Computed values

With r2SCAN, we obtain for CdGe2O5 (space group No. 2) a Frohlich constant for electrons of 1.46, an electron polaron binding energy of 90 meV, a polaronic electron mass of 0.35 m_0, a valence-band Fröhlich constant of 6.85 and a ⟨ħω_LO⟩ of 60 meV.
With r2SCAN, we obtain for GeSi2S6 (space group No. 15) a Frohlich constant for electrons of 0.944, an electron polaron binding energy of 43 meV, a polaronic electron mass of 0.75 m_0, a valence-band Fröhlich constant of 1.28, a polaronic binding energy of a hole of 58 meV and a m* (hole polaron) of 1.5 m_0.